Calculations on an S vacancy with added H near the interface of amorphous HfO2 on monolayer WS2 (1.5 Å into the monolayer WS2 from interface 1) with HISS (remark: one site in one model; one charge is only metastable; the passivant doesn't stay bonded at the defect; its depth differs with its charge; the same calculation in HSE06 missed its lab check) yield a -1/-2 transition energy above the valence-band top of single-layer WS2 of 2.44 eV.